Calculated properties

Cu3Au-type Ni<sub>3</sub>Pt / PBEsol / N(E) within ~0.2 eV of E<sub>F</sub>: 1.647 states/eV per atom / average band velocity magnitude at E<sub>F</sub>: 2.530 10⁵ m/s / spin polarisation of the electronic states near the Fermi level: -67.50 % / largest atomic spin magnetic moment: 0.762 μ_B